{"compound": "surface reaction BH2OC(CH3)(CHC(CH3)(O))_ads → acac_ads + BH2_ads on Rh(100)", "system": "acac: acetylacetonate", "method": "r²SCAN+rVV10//rev-vdW-DF2", "remark": "the same calculation in rev-vdW-DF2 missed its lab check; a lower, chelated state may have been missed; further bonds break past the saddle", "reaction barrier measured from the adsorbed reactant [eV]": 0.78}
{"compound": "reaction AlH3(N(CH3)3)* → AlH2(N(CH3)3)* + H* on Al/Cu-terminated θ-CuAl2(101)", "method": "optB88-vdW//rev-vdW-DF2", "remark": "the same calculation in rev-vdW-DF2 missed its lab check; a bond is so stretched that an adsorbate may be little more than its pieces; the path may not begin at the reactant's pose; it probably has a faster way to split", "reaction barrier measured from the adsorbed reactant [eV]": 0.27}